[r2SCAN+rVV10] orthorhombic RhNiGe (Pnma), (101) facet, spin-paired calculation: work function Φ = 4.91 eV
[r²SCAN] hexagonal InCu4Lu (P63mc), (11-20) facet: work function Φ = 4.20 eV
[r²SCAN] Sc2RhAl (Fm-3m), (311) surface: work function Φ = 3.51 eV
[r²SCAN] tetragonal Zn11Ca (I41/amd), (110) facet: work function Φ = 3.93 eV
[r²SCAN] orthorhombic Cu4NiHo (Cmmm), (221) facet, spin-paired calculation: work function Φ = 3.93 eV
[r²SCAN] cubic In2Sc6N (Fm-3m), (111) facet: work function Φ = 3.90 eV
[r2SCAN+rVV10] orthorhombic Sc3BiTe2 (Immm), (103) facet: work function Φ = 3.52 eV
[r²SCAN] orthorhombic GaHf3C (Cmcm), (011) facet: work function Φ = 3.73 eV
[r²SCAN] rhombohedral Al3Fe14Dy2 (R-3m), (10-10) facet: work function Φ = 3.93 eV
[r2SCAN+rVV10] orthorhombic Pd3Ca2 (Immm), (011) facet: work function Φ = 3.03 eV
[r²SCAN] CaNi5Si2 (Immm), (103) surface, no spin: work function Φ = 4.21 eV
[r2SCAN+rVV10] orthorhombic In4RhPr (Pmma), (212) facet: work function Φ = 4.14 eV
[r²SCAN] tetragonal Ti4MgN5 (I4/m), (310) facet: work function Φ = 2.74 eV
[r²SCAN] tetragonal Bi2ZnCa (I4/mmm), (114) facet: work function Φ = 3.96 eV
[r²SCAN] CaZn2Ge2 (I4/mmm), (114) surface: work function Φ = 3.91 eV
[r2SCAN+rVV10] CuHg2Te3 (Imm2), (010) surface: work function Φ = 5.39 eV